Calculated properties

Formula & Space group & Functional & Ratio of absorption cross-section to particle volume for a small sphere suspended in water at wavelengths of 400 to 700 nm [μm²/μm³] & Ratio of absorption cross-section to particle volume for a small sphere suspended in water at wavelengths of 700 to 1350 nm [μm²/μm³] \\
\hline
Pd5Cu3 & Fmmm & r2SCAN & 19 & 3.9 \\
Hf2CP & R-3m & r2SCAN & 13 & 9.5 \\
GaZnScLa & F$\bar{4}$3m, no. 216 & r2SCAN & 14 & 4.2 \\
PuZrB4 & P6/mmm & r2SCAN & 13 & 4.5 \\